HfTiPt2Se8, Al substituting for Pt (site 1 of 2) in a sheet, 1 in 4 | DFT-PBEsol | work function: 5.51 eV
Nb3Au2 [I4/mmm], Ru substituting for Nb (next to 2 Au and 12 Nb), 1 in 15 | r2SCAN+SOC | density of states within about 0.4 eV of the Fermi level: 0.611 states/eV per atom
Sr3Pd [Cmcm], neutral Pd vacancy, 24-atom cell | DFT-HSE06 | density of states within about 0.4 eV of the Fermi level: 0.638 states/eV per atom
Sc2S [P63/mmc], (10-10) surface, 14.8 Å film | DFT-HSE06 | density of states within about 0.2 eV of the Fermi level: 0.711 states/eV per atom
TiAlBr$_5$Cl [P1, triclinic] | DFT-HSE06 (remark: doubtful: it includes the strain energy of another functional's geometry) | energy of formation: -1.33 eV/atom
Pd$_3$Bi$_2$MnO$_8$ [P$\bar{1}$, triclinic], Sn-for-Bi substitution (SnBi), 1 in 4 | DFT-HSE06 (remark: doubtful: it includes the strain energy of another functional's geometry) | substitution energy: 0.53 eV
Nb$_2$MoS$_6$, two-dimensional (2D) nanosheet | DFT-r2SCAN | mean distance to the nearest neighbour: 2.433 Å | height between the outermost atoms: 3.084 Å | lattice constant a: 5.721 Å | mean distance from Nb to its 6 nearest neighbours: 2.467 Å
Sc$_3$GeN [P4/mbm, tetragonal] | PET-MAD-S 1.6 (machine-learned potential) (remark: without LO-TO splitting) | top optical phonon: 527 cm-1
Y$_3$CuAl$_3$Ge$_2$ [P31m, trigonal], neutral antisite Al on the Ge sublattice (AlGe), 27-atom cell, from the pure elements | PET-OMAD-S (machine-learned potential) | defect formation energy: 0.93 eV
Mn$_6$CN$_2$ (11$\bar{2}$0) surface [P$\bar{3}$1m, trigonal], 4.7 Å film | PBEsol+DMFT | largest lasting moment of a d shell in the paramagnet: 3.723 μB | largest instantaneous moment of a d shell: 3.866 μB
In$_2$Ga$_6$As$_2$Bi$_5$Sb [Fmm2, orthorhombic] | PET-OMAD-S (machine-learned potential) | bulk modulus: 43 GPa
YSc$_6$N$_7$ [Immm, orthorhombic], As-for-N substitution (AsN) (site 4 of 4), 1 in 14 | MACE-MPA-0 (machine-learned potential) | substitution energy: 3.70 eV
CaScCuS$_3$ [Cmcm, orthorhombic], Pb-for-Sc substitution (PbSc), 1 in 6 | r2SCAN+rVV10 | substitution energy: 5.48 eV
CaMnF$_5$ [C2/c, monoclinic], Zn-for-Mn substitution (ZnMn), 1 in 4 | HISS (remark: not the ground state) | calculated gap between filled and empty levels: 0.401 eV | net spin moment of the cell: 11 μB | largest spin moment on one atom: 3.263 μB
InAlSe$_2$ (100) surface [P$\bar{1}$, triclinic], 14.8 Å film | HISS | calculated band gap: 1.57 eV
Zr$_4$RhGa [I422, tetragonal], neutral Rh-site vacancy (VRh), 24-atom cell, from the pure elements | DFT-HSE06 (remark: doubtful: it includes the strain energy of another functional's geometry) | defect formation energy: 2.82 eV